{"compound": "Pt₇Ge", "space_group": "Fm3̄m", "system": "+2% uniaxial strain along [110]", "method": "LAK", "average DOS within approximately ±0.2 eV of the Fermi level [states/eV per atom]": 1.028}
{"compound": "NbMoAl6", "space_group": "P4/mmm", "method": "PBEsol+DMFT", "largest local d moment surviving at long times in the paramagnet [μB]": 0.463, "largest instantaneous d-shell magnetic moment [μB]": 1.754, "quasiparticle mass renormalisation": 1.374}
{"compound": "Zn₂Cd₂SSeTe₂", "space_group": "Amm2", "system": "-2.4% biaxial strain in the (001) plane, other dimensions held", "method": "PBEsol+D3(BJ)", "calculated lowest direct band-gap energy E_dir [eV]": 0.700}
{"compound": "TiNb₃W₃Al", "space_group": "R3", "system": "+0.75% uniaxial strain along [11-20]", "method": "r2SCAN", "unit cell dimension c [angstrom]": 8.814, "theoretical density [g/cc]": 11.27, "average nearest-neighbor distance ⟨d_NN⟩ [angstrom]": 2.617, "minimum first-shell coordination distance d_min of Ti [angstrom]": 2.837, "maximum first-shell bond length around titanium [angstrom]": 2.874, "average transverse strain [%]": -0.220}
{"compound": "W2N", "space_group": "P-31m", "system": "on the lattice of Cr2N", "method": "PBEsol", "elastic stiffness constant C33 [GPa]": 1220, "elastic stiffness constant C44 [GPa]": 432.5, "Poisson's ratio (Voigt–Reuss–Hill average)": 0.367, "v_L (polycrystal) [km s⁻¹]": 7.841, "aggregate shear-wave velocity V_S [km s⁻¹]": 3.595, "Θ_D (elastic) [K]": 572.8}
{"compound": "Ga₂Sn₄BiAs", "space_group": "C2", "method": "LDA", "average DOS within approximately ±0.4 eV of the Fermi level [states/eV per atom]": 0.153}
{"compound": "CrFe₂S₄", "space_group": "Cm", "method": "PBEsol", "magnetization M [Bohr magnetons per atom]": 0.13}
{"compound": "PbCd₃S₃Se", "space_group": "R3m", "system": "at 6 GPa", "method": "N12", "atomic volume [Å³ per atom]": 25.3}